Computed values

r2SCAN+rVV10 predicts that PbBi2O5 in Pnma has a magnetic moment of 0.00 μB per atom.
DFT (r2SCAN) predicts that Ni₂AlSi₃ in P-4m2 has a magnetic moment of 0.00 μB per atom.
r2SCANh predicts that Sr₃CdO₄ in Pm-3m has a magnetic moment of 0.00 μB per atom.
DFT (r2SCAN) predicts that Tc3Fe13 in Amm2 has a magnetic moment of 2.05 μB per atom.
DFT (r2SCAN) gives tetragonal Mn2Sb in P4/nmm (remark: the magnetic order is undecided) a magnetic moment of 0.29 μB per atom. When Mn2Sb (P4/nmm) is measured, the saturation moment per atom is 0.633 μB.
DFT (r2SCAN) gives ZnIn₂SnO₆ in Ibca a magnetic moment of 0.00 μB per atom.
DFT (r2SCAN) predicts that Cu₂ZrSeS₂ in C2/m has a magnetic moment of 0.00 μB per atom.
optB86b-vdW predicts that BaCaSn in Pnma has a magnetic moment of 0.00 μB per atom.
r2SCAN+rVV10 predicts that LiSn4Se5 in C2/m has a magnetic moment of 0.00 μB per atom.
DFT (r2SCAN) predicts that Sr₂Ga₆O₁₁ in Pnnm has a magnetic moment of 0.00 μB per atom.
r2SCAN+rVV10 predicts that MgSiAsP in I2₁2₁2₁ has a magnetic moment of 0.00 μB per atom.
r2SCAN+rVV10 predicts that Hf₂SnSb₃ in P2₁/m has a magnetic moment of 0.00 μB per atom.
DFT-PBEsol predicts that Sc6Mg2N in Fm-3m has a magnetic moment of 0.00 μB per atom.
hybrid DFT (HSE06) gives ZnBe₂Te₃ in Cc a magnetic moment of 0.00 μB per atom.
DFT (r2SCAN) gives Ca2AlTiO5 in Ima2 (remark: the magnetic order is undecided) a magnetic moment of 0.11 μB per atom.
r2SCAN+rVV10 predicts that Sr2Zn2GaSi in Fmmm has a magnetic moment of 0.00 μB per atom.
DFT (r2SCAN) predicts that beta-ZrSi in Cmcm has a magnetic moment of 0.00 μB per atom.
DFT (r2SCAN) predicts that Rh4Pd2In2C in P4/mmm has a magnetic moment of 0.00 μB per atom.
DFT (r2SCAN) predicts that Sr2AlNbO6 in Fm-3m has a magnetic moment of 0.00 μB per atom.
HSE06+D3 predicts that LiGaGe-type LiBeSb in P6₃mc has a magnetic moment of 0.00 μB per atom.
r2SCAN+rVV10 predicts that Ta₂O₃(TeO₃)₂ in P2₁/c has a magnetic moment of 0.00 μB per atom.
DFT (r2SCAN) predicts that cubic Laves phase LuFe₂ has a magnetic moment of 1.24 μB per atom. In the lab, LuFe2 (Fd-3m) shows a saturation moment per atom of 0.99 μB (C15).
DFT (r2SCAN) gives orthorhombic Ba₂LaCu₃O₇ a magnetic moment of 0.00 μB per atom.
DFT (r2SCAN) predicts that RuAs₄ in P2₁/c has a magnetic moment of 0.00 μB per atom.
r2SCAN0 gives Zn3Ta2O8 in C2/c a magnetic moment of 0.00 μB per atom.
r2SCAN0 gives yavapaiite-type BaGe(PO₄)₂ in C2/m a magnetic moment of 0.00 μB per atom.
DFT (r2SCAN) gives Sc2TaB6 in P6/mmm a magnetic moment of 0.00 μB per atom.
DFT (r2SCAN) gives Na₃PO₄ in Pmn2₁ a magnetic moment of 0.00 μB per atom.
DFT (r2SCAN) predicts that Rh₂ZrSi in Cmcm has a magnetic moment of 0.00 μB per atom.
r2SCAN+rVV10 predicts that Hf2Bi in I4/mmm has a magnetic moment of 0.00 μB per atom.
DFT (r2SCAN) gives Pt₄SeS₃ in I-42m a magnetic moment of 0.00 μB per atom.
hybrid DFT (HSE06) predicts that ScGa(BO₃)₂ in R-3 has a magnetic moment of 0.00 μB per atom.